Simulation summary

[DFT (r2SCAN)] MnWO4 (manganese tungstate) (Cmcm, #63), neutral vacancy on the manganese sublattice, 36-atom cell, from the pure elements (remark: not the ground state): ΔEf = 3.70 eV
[DFT (r2SCAN)] Ba1 O8 V3 (P2_1/m, #11), strontium dopant on a barium site, 1 in 4: substitution energy = 0.55 eV
[DFT (r2SCAN)] Co3 Fe4 Pd1 (I4/mmm, #139) (remark: doubtful: it relaxed to a cell whose proportions differ from the given one's by over 8%): net spin moment = 2.27 μB per atom
[HISS] Ga4 La1 Ti2, (100)-cut slab, about 14 Å thick (on the ordered crystal's own axes): density of states within about 0.2 eV of the Fermi energy = 0.682 states/eV per atom
[DFT (r2SCAN)] BaIr2In5 (Immm), (100) surface, 8.7 Å film: density of states within about 0.2 eV of the Fermi energy = 0.609 states/eV per atom
[r²SCAN+rVV10] Ta5 W2 (R-3m, #166), (0001)-oriented surface, 6.5 Å film: surface energy per unit area = 3.86 J m-2
[DFT-PBEsol] thortveitite-type scandium pyrogermanate, lead dopant on a scandium site, 12.5% Pb: total spin magnetic moment of the cell = 1 μB, maximum local spin moment = 0.179 μB
[DFT (r2SCAN)] Cr2 Ti1 (Fd-3m, #227), silver dopant on a titanium site, 1 in 8: unit-cell parameter a = 6.810 angstrom, mean dopant-site bond length (CN = 16) = 2.874 angstrom, volumetric strain based on volume per atom = 0.095 %
[DFT (LDA)] IrPTe (Pca21), (010) surface, 6.1 Å film: IP = 5.27 eV
[HISS] K4HClBr2 (P2/m), Se substituting for Cl, 1 in 4: theoretical largest eigenvalue gap in the neighborhood of the Fermi level = 3.380 eV, theoretical HOMO-LUMO gap = 1.735 eV, total spin magnetic moment of the cell = 1 μB
[hybrid DFT (HSE06)] Ba2PtNi (R3m), (11-20) surface, 8.6 Å film (remark: doubtful): electron work function = 2.43 eV
[hybrid DFT (HSE06)] B2 Mo1 Sc1 (Amm2, #38), neutral vacancy on the molybdenum sublattice, 28-atom cell, from the pure elements (remark: doubtful: it includes the strain energy of another functional's geometry): ΔEf = 4.44 eV
[hybrid DFT (HSE06)] Mo4 Nb5 (P-3m1, #164), (0001)-oriented surface, 8.3 Å film: density of states within about 0.2 eV of the Fermi energy = 0.657 states/eV per atom
[HISS+SOC] ZrTi2Se6 (C2/m), sheet, 1 layer (remark: doubtful: this k-mesh is coarse for a metal): IP = 5.77 eV
[PET-OMat-S (machine-learned potential)] Al1 Cu1 Fe1 Ti1 (F-43m, #216), (110)-oriented surface, 4.1 Å film: surface energy per unit area = 1.71 J m-2
[DFT-PBEsol] Cd6SSe5 (Cmmm), neutral Cd vacancy (site 4 of 4), 24-atom cell: density of states within about 0.4 eV of the Fermi energy = 0.474 states/eV per atom